{"formula": "α-cristobalite SiO2(101) slab bearing 4.9 single silanols (≡Si-OH) per square nanometer of surface", "case": "band of the symmetric N-C stretch of CH3 bonded to N (mixed with the rock of CH3 bonded to N; Si-N stretch of N bonded to two C and Si; the higher in wavenumber of 2 such; one mode per cell) at the reacting site after the step O-H* + SiMe2(NMe2)2 → O-SiMe(NMe2)2* + CH4, cell area 1.6 nm²", "xc": "r2SCAN+rVV10", "remark": "such values missed their lab check in r2SCAN+rVV10; the product may have lower forms", "ν̃_harm [cm-1]": 1020, "ω_harm (D in place of H) [cm-1]": 856}